DFT results

Formula & Case & Theory & Remark & Solute binding energy relative to a substitutional site in bulk Nb, negative if bound [eV] \\
\hline
Co segregated at the Σ5 (210)[001] symmetric tilt grain boundary in bcc Nb & preferred interstitial site, areal solute density 1/0.98 nm⁻² & r2SCAN meta-GGA & this method missed its lab check; the two sides sheared, so it depends on the coverage & -0.62 \\